Relaxed structures from a DFT study of these cases:
- an O vacancy with added 2 H near the interface of amorphous Al2O3 on amorphous SiO2
- an O vacancy near the interface of amorphous Al2O3 on amorphous SiO2

They can include metastable forms and reference structures, such as a clean host or a free molecule. Learned potentials proposed many of the starting structures, and made any amorphous part.

A periodic cell (Al52H2O147Si35, charge +2), relaxed in r2SCAN:
236
Lattice="11 0 0 0 11 0 0 0 24.3453" pbc="T T T"
Al 2.387 8.378 0.018
Al 5.368 0.988 0.116
Al 2.518 2.897 0.122
O 2.879 6.327 0.163
Si 7.144 7.402 0.227
O 4.192 8.687 0.336
O 1.067 1.942 0.378
Si 8.928 5.142 0.405
O 4.088 2.147 0.508
Al 6.027 4.796 0.566
O 2.366 10.268 0.601
Al 0.871 0.205 0.756
Al 10.542 2.803 0.845
O 7.681 4.34 1.148
O 9.479 1.526 1.201
O 6.087 6.528 1.162
Al 9.874 7.749 1.19
O 8.111 8.291 1.234
O 9.579 6.027 1.645
Al 3.835 10.001 1.579
O 5.148 0.172 1.728
O 1.863 7.961 1.676
O 2.657 3.712 1.757
Al 2.402 6.283 1.897
O 5.463 4.098 2.072
Al 4.191 2.941 2.165
O 10.942 3.554 2.403
O 0.621 10.848 2.514
Al 8.52 1.252 2.567
O 10.525 8.51 2.577
Al 7.436 9.08 2.801
Al 1.267 9.174 2.838
O 7.505 10.823 2.779
Al 5.458 6.756 2.884
Al 7.153 4.092 2.984
Al 10.342 5.148 3
O 1.241 5.537 3.014
O 5.839 8.437 2.977
O 7.101 2.257 3.112
O 3.715 6.418 3.137
Al 5.94 0.842 3.241
Al 1.543 3.663 3.185
O 3.08 9.84 3.164
O 4.426 1.972 3.624
O 8.777 4.363 3.714
Al 0.32 0.857 3.922
O 1.66 1.977 3.903
O 6.388 5.606 3.931
O 9.596 1.329 3.99
O 8.413 8.416 4.096
O 10.165 6.27 4.34
Al 10.204 7.998 4.301
O 2.787 4.04 4.438
O 0.964 8.579 4.504
Al 3.006 5.748 4.694
Al 3.87 10.275 4.657
O 5.558 10.809 4.678
Al 3.171 2.321 4.976
Al 9.116 5.19 5.341
Al 9.4 2.356 5.415
O 10.882 3.266 5.445
O 0.246 10.893 5.489
O 3.015 0.524 5.606
O 3.562 8.818 5.64
Al 6.197 5.949 5.735
O 4.376 5.719 5.781
Al 7.87 8.217 5.776
Al 1.872 8.34 5.941
O 8 6.399 6.027
O 8.38 3.642 6.102
O 1.966 6.594 6.063
Al 6.497 0.019 6.208
O 6.099 7.732 6.19
O 9.836 8.344 6.23
O 7.974 10.023 6.164
Al 9.703 10.403 6.458
Al 1.615 0.152 6.581
O 6.532 1.656 6.599
O 3.524 2.955 6.707
O 10.296 5.469 6.735
O 9.487 1.211 6.766
Al 4.73 8.544 6.91
Al 10.972 3.916 7.027
O 6.067 4.612 7.027
Al 7.056 3.167 7.117
Al 4.298 4.574 7.215
O 5.626 10.003 7.304
O 1.682 9.508 7.362
Al 9.804 6.928 7.573
O 1.272 1.432 7.735
O 1.534 4.234 7.7
Al 1.814 5.956 7.737
Al 10.508 1.314 8.308
Al 2.505 2.808 8.252
O 3.507 5.911 8.295
O 10.091 10.48 8.264
O 10.134 3.097 8.406
O 0.455 6.952 8.446
O 8.785 8.087 8.637
O 4.008 8.777 8.571
O 8.655 5.664 8.709
O 7.297 3.254 8.943
O 4.196 3.664 9.015
Al 2.418 9.39 9.014
Al 5.675 9.637 9.037
Al 8.875 9.709 9.22
Al 8.907 4.021 9.258
Al 7.675 6.936 9.373
O 7.303 10.386 9.459
O 5.03 0.177 9.739
O 6.225 7.929 9.683
Al 5.789 3.665 9.826
O 1.915 2.717 9.962
O 2.411 10.847 10.009
Al 3.685 5.338 10.07
O 10.828 1.03 10.212
O 1.769 5.43 10.186
Al 0.715 6.845 10.195
O 1.868 8.216 10.314
O 5.612 5.311 10.379
Al 6.611 0.72 10.544
Al 1.611 1.239 10.852
O 8.264 1.3 10.918
O 9.602 4.13 10.874
O 9.511 9.94 10.963
O 7.784 6.6 11.129
O 3.965 6.846 11.126
Al 4.003 10.823 11.137
O 5.943 2.51 11.181
Al 5.792 6.96 11.216
O 10.347 7.192 11.2
Si 9.646 0.613 11.253
Al 1.536 3.958 11.284
Si 2.904 7.973 11.628
O 3.285 4.137 11.754
H 9.246 9.426 11.755
O 3.706 9.293 11.88
O 5.785 10.97 11.963
O 3.064 0.958 12.12
Si 9.041 6.983 12.051
O 0.924 2.377 12.227
Si 9.118 4.203 12.373
O 7.54 4.119 12.531
O 0.758 4.986 12.527
Si 6.36 3.036 12.716
O 10.101 0.722 12.783
O 1.953 7.364 12.764
O 6.063 7.75 12.763
H 9.322 5.706 12.957
O 8.633 8.157 13.073
Si 10.82 2.062 13.404
O 5.229 3.927 13.434
Si 3.614 4.017 13.358
Si 6.087 0.258 13.529
O 9.777 3.293 13.477
Si 1.505 5.986 13.544
O 6.813 1.728 13.56
Si 3.225 1.063 13.766
Si 7.097 8.401 13.796
O 6.984 10.022 14.027
O 3.091 2.647 14.067
O 2.879 5.265 14.092
O 4.646 0.44 14.229
O 2.091 0.184 14.484
O 0.428 6.435 14.642
O 0.176 1.776 14.924
O 7.118 7.727 15.241
Si 1.057 0.625 15.668
Si 10.889 6.536 16.168
O 0.186 10.388 16.162
O 9.699 5.457 16.395
O 10.286 8.014 16.433
O 1.853 1.283 16.868
Si 6.864 7.864 16.854
O 1.131 6.242 17.129
O 5.367 7.351 17.154
Si 10.658 9.339 17.289
O 7.1 9.442 17.261
O 8.149 1.19 17.607
O 1.737 3.739 17.634
O 7.745 6.73 17.584
Si 8.794 5.519 17.761
O 3.204 8.388 17.905
O 8.164 4.014 17.962
O 9.43 9.973 18.095
Si 7.954 10.599 18.091
Si 1.886 2.235 18.166
Si 1.863 5.256 18.172
O 3.409 5.736 18.168
Si 4.207 7.155 18.242
O 0.713 8.955 18.425
Si 7.99 2.518 18.608
O 3.313 2.012 18.891
O 9.756 6.076 18.941
Si 2.199 9.011 19.004
O 0.749 1.765 19.241
O 6.503 2.272 19.235
O 2.568 10.534 19.296
O 1.127 5.287 19.62
O 7.258 10.754 19.552
O 4.727 7.258 19.789
O 9.042 2.425 19.858
Si 3.32 0.789 19.962
O 4.818 0.372 20.245
Si 6.315 0.938 20.164
Si 10.688 5.754 20.234
O 2.352 8.096 20.329
Si 0.797 1.401 20.845
O 9.765 4.701 21.028
Si 3.69 7.5 21.027
O 2.386 1.25 21.228
Si 9.569 3.142 21.231
O 0.005 0.077 21.296
O 10.997 6.858 21.335
O 0.039 2.581 21.638
O 6.62 1.329 21.671
O 3.401 6.171 21.885
O 4.328 8.604 22.02
O 9.897 8.969 22.139
O 8.517 2.897 22.432
Si 10.113 10.509 22.544
Si 0.012 7.869 22.582
O 8.711 0.282 22.716
Si 7.718 1.541 22.82
O 1.519 8.362 22.896
O 2.505 4.05 23.226
Si 3.446 5.345 23.272
Si 5.061 9.133 23.326
O 5.12 10.707 23.362
O 6.481 8.36 23.499
O 4.973 4.891 23.596
O 8.02 6.21 23.872
O 10.507 7.315 24.021
O 10.82 10.489 23.983
O 6.894 1.734 24.197
O 10.035 4.16 24.215

A periodic cell (Al52H2O147Si35, charge +2), relaxed in r2SCAN:
236
Lattice="11 0 0 0 11 0 0 0 24.3453" pbc="T T T"
Al 2.404 8.383 0.007
Al 5.378 1.007 0.094
Al 2.526 2.914 0.119
O 2.904 6.34 0.168
Si 7.139 7.395 0.21
O 4.206 8.709 0.321
O 1.077 1.957 0.353
Si 8.928 5.142 0.395
O 4.102 2.169 0.488
Al 6.035 4.791 0.565
O 2.368 10.275 0.573
Al 0.876 0.218 0.708
Al 10.551 2.806 0.824
O 9.476 1.531 1.143
O 7.69 4.335 1.15
O 6.092 6.523 1.158
Al 9.862 7.748 1.173
O 8.103 8.289 1.21
O 9.561 6.026 1.645
Al 3.837 10.021 1.559
O 5.139 0.202 1.708
O 1.883 7.978 1.67
O 2.666 3.7 1.768
Al 2.408 6.298 1.897
O 5.467 4.103 2.076
Al 4.201 2.936 2.16
O 10.938 3.526 2.405
Al 8.515 1.24 2.503
O 10.516 8.542 2.535
O 0.616 10.884 2.466
O 7.498 10.819 2.733
Al 7.422 9.076 2.78
Al 1.261 9.211 2.796
Al 5.466 6.765 2.878
O 5.814 8.452 2.936
Al 7.151 4.089 2.978
Al 10.358 5.137 2.97
O 1.231 5.52 2.962
O 7.108 2.255 3.079
O 3.726 6.406 3.14
O 3.067 9.903 3.138
Al 5.946 0.851 3.213
Al 1.55 3.667 3.192
O 4.43 1.993 3.637
O 8.768 4.322 3.757
Al 0.318 0.885 3.883
O 9.581 1.317 3.93
O 1.68 1.983 3.901
O 6.398 5.616 3.94
O 8.387 8.379 4.059
O 10.162 6.284 4.283
Al 10.201 8.022 4.26
O 0.965 8.604 4.445
O 2.795 4.048 4.477
Al 3.864 10.322 4.629
O 5.554 10.838 4.64
Al 3.06 5.753 4.71
Al 3.17 2.334 4.993
Al 9.358 2.349 5.34
Al 9.164 5.224 5.311
O 10.865 3.238 5.394
O 0.243 10.891 5.421
O 3.019 0.554 5.632
O 3.569 8.827 5.557
Al 6.218 5.961 5.742
Al 7.903 8.242 5.776
O 4.383 5.791 5.855
O 1.91 6.582 5.908
Al 1.889 8.328 5.86
O 8.069 6.401 6.078
O 6.14 7.751 6.123
O 9.845 8.383 6.137
O 7.965 10.055 6.077
Al 6.519 0.077 6.152
O 8.562 3.705 6.258
O 6.651 1.742 6.445
Al 9.696 10.384 6.38
Al 1.585 0.098 6.537
O 9.484 1.201 6.701
O 10.443 5.521 6.683
Al 4.764 8.579 6.806
O 3.477 3.006 6.86
Al 10.698 3.815 7.014
O 6.077 4.608 6.988
Al 7.122 3.21 7.152
O 5.595 10.074 7.213
Al 4.278 4.646 7.317
O 1.667 9.458 7.297
Al 1.429 5.869 7.471
Al 9.675 6.884 7.546
O 1.166 1.323 7.717
O 1.274 4.135 7.697
Al 2.218 2.73 8.136
O 3.102 5.85 8.205
O 10.003 10.406 8.193
Al 10.402 1.208 8.306
O 0.338 6.977 8.449
O 8.54 8.058 8.37
O 4.021 8.754 8.434
O 10.072 2.986 8.491
O 8.803 5.665 8.733
O 7.368 3.287 8.95
Al 2.443 9.3 8.933
Al 5.651 9.682 8.954
Al 8.732 9.628 9.091
O 4.479 4.126 9.192
O 7.257 10.492 9.302
Al 8.966 4.029 9.372
Al 7.617 6.839 9.39
O 6.173 8.046 9.619
O 4.993 0.205 9.7
O 1.994 2.642 9.919
Al 6.047 3.952 9.944
Al 3.387 5.359 9.92
O 2.401 10.727 9.971
O 10.814 0.839 10.192
Al 0.672 6.868 10.175
O 2.036 8.046 10.213
O 6.505 5.609 10.314
O 1.598 5.36 10.368
Al 6.59 0.764 10.482
Al 1.582 1.123 10.777
O 8.276 1.19 10.888
O 9.353 9.721 10.884
O 9.612 4.2 10.969
O 4.135 6.645 10.993
O 8.114 7.368 10.998
Al 4.015 10.77 11.098
Si 9.595 0.378 11.206
O 6.025 2.618 11.168
Al 5.964 7.149 11.188
Al 1.544 3.82 11.322
O 10.652 7.489 11.406
Si 3.086 7.822 11.493
Si 9.259 8.185 11.734
O 3.911 9.139 11.69
O 3.241 4.082 11.825
O 5.771 0.017 11.928
O 2.989 0.831 12.097
O 0.861 2.306 12.14
Si 9.095 4.423 12.477
O 7.53 4.148 12.633
O 10.072 0.586 12.727
Si 6.419 3.013 12.745
O 2.218 7.26 12.726
O 0.916 4.889 12.823
O 6.197 7.746 12.801
H 9.391 5.736 13.034
O 8.763 8.471 13.229
Si 10.725 1.964 13.312
O 9.85 3.313 13.414
Si 3.638 3.934 13.401
H 0.253 4.462 13.404
Si 6.069 0.262 13.51
O 5.226 3.787 13.494
O 6.869 1.687 13.551
Si 3.169 1.01 13.74
Si 1.771 6.062 13.708
Si 7.211 8.449 13.838
O 2.982 2.591 14.044
O 6.879 10.034 14.107
O 4.619 0.478 14.185
O 3.069 5.236 14.21
O 2.071 0.106 14.482
O 0.13 1.7 14.826
O 0.686 6.534 14.757
O 7.205 7.737 15.271
Si 1.023 0.606 15.63
Si 10.995 6.57 16.239
O 0.153 10.405 16.198
O 9.83 5.45 16.381
O 10.326 8.016 16.476
O 1.83 1.331 16.788
Si 6.936 7.829 16.872
O 5.446 7.284 17.181
O 1.194 6.287 17.254
Si 10.675 9.347 17.331
O 7.14 9.401 17.327
O 8.203 1.153 17.619
O 1.729 3.752 17.634
O 7.836 6.689 17.579
Si 8.888 5.481 17.732
O 8.258 3.974 17.903
O 3.253 8.312 17.88
Si 1.878 2.23 18.118
Si 7.984 10.574 18.135
Si 1.919 5.237 18.238
O 3.477 5.678 18.219
O 9.459 9.941 18.179
Si 4.273 7.103 18.254
O 0.768 8.967 18.427
Si 8.045 2.501 18.587
O 3.307 2.01 18.841
O 9.838 6.007 18.936
Si 2.266 8.984 18.965
O 0.747 1.718 19.181
O 6.546 2.29 19.199
O 2.676 10.506 19.197
O 7.281 10.775 19.587
O 1.192 5.231 19.692
O 4.776 7.252 19.804
Si 3.343 0.78 19.904
O 9.069 2.429 19.862
O 4.843 0.427 20.24
Si 6.341 0.982 20.159
Si 10.738 5.717 20.257
O 2.392 8.097 20.312
Si 0.795 1.366 20.787
Si 3.723 7.507 21.023
O 9.792 4.695 21.066
O 10.949 0.074 21.234
O 2.377 1.182 21.165
Si 9.614 3.129 21.235
O 0.029 6.852 21.328
O 0.098 2.575 21.592
O 6.632 1.413 21.661
O 3.429 6.187 21.893
O 4.334 8.633 22.007
O 9.9 8.948 22.126
O 8.601 2.852 22.461
Si 10.092 10.497 22.502
Si 0.022 7.86 22.576
O 8.664 0.225 22.692
Si 7.735 1.532 22.818
O 1.525 8.36 22.894
O 2.507 4.072 23.228
Si 3.462 5.357 23.274
Si 5.077 9.148 23.31
O 5.158 10.72 23.343
O 6.481 8.346 23.474
O 4.984 4.886 23.594
O 8.013 6.198 23.859
O 10.831 10.52 23.923
O 10.509 7.304 24.014
O 6.911 1.74 24.195
O 10.056 4.18 24.215

A periodic cell (Al52H2O147Si35, charge +1, net moment 1 μB), relaxed in r2SCAN:
236
Lattice="11 0 0 0 11 0 0 0 24.3453" pbc="T T T"
Al 2.385 8.379 0.023
Al 5.355 0.983 0.116
Al 2.502 2.899 0.123
O 2.872 6.322 0.165
Si 7.13 7.393 0.233
O 4.191 8.678 0.331
O 1.054 1.936 0.373
Si 8.907 5.128 0.403
O 4.072 2.142 0.5
Al 6.005 4.789 0.563
O 2.381 10.265 0.595
Al 0.884 0.194 0.754
Al 10.521 2.786 0.842
O 7.657 4.328 1.134
O 9.446 1.515 1.182
O 6.068 6.518 1.16
Al 9.856 7.74 1.208
O 8.094 8.282 1.24
O 9.566 6.015 1.634
Al 3.839 9.979 1.594
O 5.138 0.167 1.724
O 1.85 7.956 1.672
O 2.636 3.7 1.757
Al 2.381 6.274 1.904
O 5.439 4.085 2.061
Al 4.169 2.93 2.167
O 10.918 3.534 2.394
O 0.617 10.825 2.503
Al 8.504 1.242 2.564
O 10.51 8.494 2.595
Al 7.413 9.066 2.814
O 7.492 10.81 2.78
Al 5.427 6.747 2.89
O 5.804 8.434 2.949
Al 1.253 9.148 2.858
Al 7.128 4.084 2.983
Al 10.317 5.13 2.997
O 1.204 5.521 2.986
O 7.081 2.246 3.098
Al 5.921 0.833 3.249
Al 1.513 3.652 3.189
O 3.683 6.408 3.153
O 3.068 9.818 3.168
O 4.409 1.964 3.621
O 8.749 4.369 3.687
Al 0.311 0.828 3.918
O 1.642 1.96 3.894
O 6.353 5.589 3.919
O 9.595 1.322 3.97
O 8.385 8.37 4.09
O 10.158 6.242 4.344
Al 10.186 7.97 4.324
O 2.757 4.031 4.434
O 0.961 8.53 4.513
Al 2.983 5.734 4.733
Al 3.855 10.239 4.672
O 5.538 10.788 4.668
Al 3.152 2.302 4.976
Al 9.104 5.163 5.344
Al 9.399 2.332 5.412
O 10.855 3.297 5.396
O 0.233 10.854 5.468
O 2.992 0.496 5.592
O 3.541 8.776 5.639
Al 6.182 5.921 5.736
O 4.361 5.701 5.793
Al 7.853 8.181 5.782
O 7.972 6.362 6.011
Al 1.852 8.301 5.967
O 8.354 3.609 6.056
O 1.948 6.561 6.122
O 7.954 9.993 6.133
O 6.076 7.706 6.168
O 9.814 8.313 6.224
Al 6.482 10.986 6.209
Al 9.678 10.369 6.468
Al 1.593 0.119 6.576
O 6.518 1.627 6.578
O 9.482 1.177 6.738
O 3.513 2.927 6.686
O 10.259 5.454 6.753
Al 4.708 8.497 6.915
Al 10.988 3.914 6.995
O 6.054 4.572 7
Al 7.052 3.136 7.101
Al 4.289 4.547 7.229
O 5.59 9.969 7.28
O 1.671 9.484 7.362
Al 9.794 6.908 7.622
O 1.263 1.413 7.708
O 1.546 4.218 7.678
Al 1.813 5.938 7.843
Al 2.501 2.78 8.238
O 10.085 10.452 8.244
Al 10.498 1.28 8.311
O 10.128 3.063 8.314
O 3.528 5.896 8.315
O 0.428 6.949 8.485
O 3.993 8.742 8.571
O 8.797 8.088 8.653
O 8.676 5.662 8.78
O 7.316 3.255 8.909
O 4.208 3.636 8.976
Al 2.408 9.374 9.019
Al 5.686 9.611 9.022
Al 8.949 3.982 9.236
Al 8.902 9.705 9.299
O 7.296 10.391 9.372
Al 7.739 6.957 9.481
O 5.025 0.15 9.707
O 6.241 7.922 9.699
Al 5.804 3.668 9.786
O 1.902 2.708 9.933
O 2.399 10.847 9.983
Al 3.694 5.331 10.096
O 1.745 5.442 10.137
O 10.809 1.009 10.199
Al 0.658 6.852 10.256
O 1.854 8.206 10.32
O 5.603 5.301 10.375
Al 6.623 0.702 10.491
Al 1.562 1.234 10.827
O 9.802 3.948 10.766
O 8.25 1.302 10.878
O 9.405 9.922 10.988
O 5.908 2.481 11.109
O 3.973 6.851 11.14
Al 3.994 10.842 11.1
Si 9.6 0.523 11.231
Al 1.495 3.954 11.242
O 7.759 6.644 11.23
Al 5.814 6.958 11.238
O 10.328 7.15 11.316
Si 2.912 7.988 11.619
O 3.283 4.159 11.677
O 3.705 9.315 11.853
O 5.787 10.983 11.938
O 3.054 0.98 12.076
O 0.925 2.386 12.208
Si 9.216 4.293 12.222
Si 9.052 6.844 12.241
H 8.85 9.162 12.237
O 7.613 4.066 12.276
O 0.823 5.008 12.524
Si 6.414 3.06 12.594
O 10.065 0.757 12.758
O 1.974 7.408 12.779
O 6.024 7.808 12.786
O 8.582 8.434 12.913
Si 10.764 2.109 13.347
O 5.292 3.986 13.306
Si 3.674 4.061 13.27
O 9.776 3.374 13.411
Si 6.061 0.334 13.491
O 6.809 1.783 13.514
Si 1.572 6.006 13.53
H 8.985 6.295 13.631
Si 3.211 1.124 13.71
Si 7.05 8.518 13.771
O 3.133 2.712 14.002
O 2.981 5.316 14.029
O 6.921 10.111 14.078
O 4.624 0.505 14.195
O 2.079 0.259 14.448
O 0.547 6.425 14.685
O 0.13 1.823 14.88
O 7.179 7.796 15.197
Si 1.023 0.686 15.61
O 0.186 10.424 16.118
Si 10.95 6.553 16.172
O 9.774 5.46 16.411
O 10.32 8.03 16.401
O 1.809 1.333 16.832
Si 6.907 7.886 16.811
O 5.414 7.358 17.143
O 1.157 6.307 17.194
Si 10.684 9.367 17.243
O 7.124 9.459 17.247
O 7.795 6.749 17.531
O 8.179 1.21 17.591
O 1.743 3.779 17.636
Si 8.838 5.537 17.747
O 3.251 8.402 17.89
O 8.195 4.036 17.953
Si 1.877 2.262 18.136
O 9.457 9.987 18.069
Si 7.982 10.617 18.066
Si 1.887 5.285 18.195
O 3.44 5.751 18.181
Si 4.249 7.168 18.231
O 0.747 8.988 18.376
Si 8.017 2.537 18.589
O 3.311 2.025 18.848
O 9.766 6.096 18.955
Si 2.225 9.021 18.972
O 0.753 1.79 19.225
O 6.526 2.293 19.213
O 2.588 10.543 19.275
O 7.28 10.773 19.526
O 1.144 5.293 19.644
O 9.058 2.437 19.847
O 4.75 7.273 19.788
Si 3.33 0.809 19.925
Si 6.332 0.956 20.135
O 4.831 0.4 20.202
Si 10.698 5.761 20.244
O 2.362 8.101 20.3
Si 0.807 1.419 20.825
O 9.768 4.708 21.03
Si 3.695 7.506 21.015
O 2.399 1.268 21.195
Si 9.577 3.148 21.227
O 0.011 0.096 21.273
O 0.002 6.857 21.353
O 6.628 1.331 21.646
O 0.05 2.594 21.63
O 3.397 6.179 21.879
O 4.327 8.611 22.012
O 9.913 8.985 22.116
O 8.518 2.893 22.419
Si 10.124 10.524 22.525
Si 0.014 7.883 22.588
O 8.714 0.284 22.701
Si 7.714 1.539 22.807
O 1.528 8.363 22.893
O 2.496 4.051 23.221
Si 3.436 5.349 23.267
Si 5.059 9.13 23.323
O 5.126 10.703 23.354
O 6.475 8.349 23.496
O 4.964 4.892 23.581
O 8.013 6.208 23.87
O 10.498 7.354 24.03
O 10.839 10.508 23.957
O 6.877 1.732 24.173
O 10.016 4.148 24.21

A periodic cell (Al52H2O147Si35, charge +1, net moment 1 μB), relaxed in r2SCAN:
236
Lattice="11 0 0 0 11 0 0 0 24.3453" pbc="T T T"
Al 2.389 8.377 0.017
Al 5.357 0.983 0.115
Al 2.509 2.901 0.119
O 2.879 6.324 0.163
Si 7.135 7.395 0.232
O 4.195 8.676 0.327
O 1.061 1.939 0.368
Si 8.911 5.13 0.4
O 4.078 2.146 0.501
Al 6.013 4.792 0.567
O 2.385 10.265 0.588
Al 0.89 0.197 0.743
Al 10.527 2.79 0.835
O 7.664 4.328 1.137
O 9.452 1.519 1.173
O 6.076 6.522 1.164
Al 9.862 7.741 1.201
O 8.101 8.284 1.237
O 9.565 6.018 1.634
Al 3.843 9.98 1.587
O 5.14 0.169 1.725
O 1.86 7.961 1.67
O 2.644 3.707 1.752
Al 2.389 6.279 1.902
O 5.446 4.093 2.067
Al 4.175 2.936 2.166
O 10.924 3.535 2.391
O 0.624 10.836 2.495
Al 8.507 1.246 2.552
O 10.516 8.504 2.584
Al 7.416 9.073 2.806
Al 1.259 9.159 2.849
O 7.494 10.816 2.773
Al 5.437 6.753 2.894
O 5.808 8.441 2.946
Al 7.133 4.088 2.985
Al 10.324 5.133 2.991
O 1.205 5.527 2.975
O 7.087 2.25 3.099
Al 5.926 0.838 3.247
Al 1.522 3.664 3.182
O 3.692 6.414 3.155
O 3.073 9.83 3.163
O 4.415 1.971 3.62
O 8.758 4.362 3.689
Al 0.317 0.847 3.903
O 1.65 1.976 3.891
O 6.365 5.597 3.927
O 9.597 1.329 3.958
O 8.387 8.387 4.086
O 10.152 6.254 4.33
Al 10.19 7.982 4.313
O 2.768 4.045 4.427
O 0.966 8.543 4.504
Al 3.003 5.743 4.737
Al 3.859 10.257 4.665
O 5.545 10.803 4.676
Al 3.158 2.319 4.975
Al 9.105 5.176 5.336
Al 9.392 2.359 5.385
O 10.857 3.305 5.397
O 0.244 10.873 5.454
O 3.001 0.514 5.591
O 3.547 8.795 5.634
Al 6.193 5.932 5.747
O 4.372 5.711 5.806
Al 7.86 8.201 5.78
O 7.986 6.381 6.02
Al 1.857 8.316 5.958
O 8.349 3.625 6.057
O 1.961 6.574 6.105
O 7.959 10.016 6.137
Al 6.482 0.006 6.22
O 6.084 7.723 6.153
O 9.822 8.337 6.201
Al 9.691 10.393 6.426
Al 1.6 0.138 6.567
O 6.521 1.642 6.612
O 9.486 1.203 6.715
O 3.509 2.947 6.686
O 10.264 5.462 6.733
Al 4.718 8.515 6.904
Al 10.973 3.92 6.999
O 6.063 4.589 7.021
Al 7.063 3.153 7.127
Al 4.295 4.555 7.244
O 5.609 9.976 7.297
O 1.673 9.504 7.351
Al 9.776 6.905 7.598
O 1.257 1.431 7.699
O 1.53 4.228 7.679
Al 1.803 5.948 7.817
Al 2.496 2.8 8.242
O 10.08 10.473 8.213
Al 10.493 1.308 8.28
O 10.113 3.086 8.338
O 3.506 5.886 8.329
O 0.424 6.968 8.444
O 8.742 8.095 8.584
O 3.991 8.742 8.555
O 8.687 5.677 8.772
O 7.317 3.268 8.94
O 4.201 3.625 8.982
Al 2.41 9.383 9.006
Al 5.674 9.596 9.038
Al 8.858 9.713 9.178
Al 8.943 4.011 9.28
O 7.287 10.403 9.403
Al 7.745 6.959 9.498
O 5.01 0.115 9.743
O 6.237 7.923 9.708
Al 5.791 3.663 9.809
O 1.873 2.72 9.934
O 2.387 10.85 9.983
Al 3.668 5.336 10.117
O 10.792 1.019 10.163
O 1.7 5.454 10.163
Al 0.633 6.883 10.22
O 1.852 8.214 10.29
O 5.578 5.292 10.4
Al 6.588 0.69 10.544
Al 1.57 1.238 10.824
O 9.731 4.002 10.838
O 9.466 9.914 10.889
O 8.237 1.256 10.958
O 5.88 2.449 11.116
O 3.958 6.86 11.137
Al 3.976 10.82 11.136
Si 9.631 0.554 11.219
O 7.765 6.647 11.241
O 10.243 7.254 11.158
Al 1.45 3.959 11.251
Al 5.816 6.952 11.264
Si 2.877 7.976 11.613
O 3.242 4.161 11.683
H 9.03 9.444 11.683
O 3.636 9.314 11.899
O 5.753 10.961 11.982
O 3.043 0.992 12.077
O 0.889 2.346 12.204
Si 9.037 7.117 12.24
O 7.533 4.053 12.291
Si 9.145 4.166 12.328
Si 6.357 3.032 12.619
O 0.777 4.947 12.57
O 10.178 0.575 12.726
O 1.892 7.369 12.72
O 5.969 7.803 12.805
O 8.467 8.585 12.844
H 9.372 5.535 12.925
O 5.223 3.935 13.331
Si 3.612 4.059 13.282
Si 10.771 1.969 13.357
O 9.624 3.072 13.387
Si 6.018 0.324 13.541
O 6.784 1.764 13.532
Si 1.52 5.991 13.53
Si 3.169 1.137 13.717
Si 7.037 8.53 13.755
O 3.029 2.721 14.006
O 2.946 5.333 14.03
O 4.583 0.562 14.225
O 6.813 10.097 14.173
O 2.062 0.224 14.438
O 0.516 6.437 14.689
O 0.111 1.739 14.9
O 7.188 7.778 15.18
Si 1.036 0.63 15.635
Si 10.925 6.534 16.179
O 0.226 10.365 16.164
O 9.761 5.429 16.413
O 10.29 8.001 16.444
O 1.832 1.314 16.829
Si 6.903 7.866 16.785
O 5.402 7.355 17.123
O 1.148 6.282 17.183
Si 10.675 9.329 17.284
O 7.13 9.433 17.251
O 7.772 6.72 17.523
O 8.166 1.189 17.596
O 1.752 3.761 17.636
Si 8.818 5.516 17.744
O 3.236 8.389 17.892
O 8.178 4.014 17.954
Si 1.885 2.245 18.134
O 9.456 9.982 18.093
Si 7.973 10.594 18.071
Si 1.884 5.271 18.189
O 3.435 5.743 18.179
Si 4.246 7.159 18.218
O 0.727 8.94 18.426
Si 8.004 2.516 18.59
O 3.314 2.006 18.856
O 9.748 6.077 18.953
Si 2.218 9 18.985
O 0.753 1.773 19.217
O 6.515 2.272 19.218
O 2.577 10.527 19.273
O 7.268 10.751 19.531
O 1.135 5.28 19.636
O 9.05 2.422 19.848
O 4.758 7.265 19.774
Si 3.324 0.787 19.929
Si 6.324 0.935 20.14
O 4.823 0.377 20.218
Si 10.69 5.75 20.236
O 2.375 8.088 20.314
Si 0.801 1.403 20.817
O 9.766 4.697 21.032
Si 3.715 7.496 21.009
O 2.39 1.247 21.197
Si 9.574 3.136 21.222
O -0.001 0.083 21.264
O 10.998 6.848 21.345
O 0.048 2.58 21.622
O 6.625 1.319 21.65
O 3.419 6.172 21.877
O 4.344 8.603 22.006
O 9.91 8.972 22.122
O 8.522 2.88 22.421
Si 10.121 10.513 22.521
Si 0.015 7.87 22.583
O 8.71 0.269 22.705
Si 7.715 1.528 22.807
O 1.526 8.355 22.892
O 2.502 4.052 23.218
Si 3.446 5.348 23.267
Si 5.064 9.129 23.32
O 5.122 10.703 23.355
O 6.483 8.355 23.498
O 4.971 4.887 23.588
O 8.011 6.207 23.869
O 10.502 7.338 24.026
O 10.843 10.506 23.951
O 6.882 1.725 24.177
O 10.021 4.152 24.206
